According to r²SCAN ΔSCF, a Ga–B defect pair (Ga_Mg–B_Mg) in magnesium oxide [No. 225] (charge +2, atom: Ga with 6 O at 1.98 to 2.10 Å, part of the defect) (remark: such values missed their lab check, which had only other elements) has a Ga 2p core-level binding energy shift relative to substitutional Ga on the Mg site in charge state +1 of 0.05 eV, an initial-state component of the Ga 2p XPS chemical shift, referenced to gallium substituting for magnesium in the +1 charge state of 0.03 eV and a final-state contribution to the Ga 2p core-level shift relative to Ga on the Mg site in charge state +1 of 0.02 eV.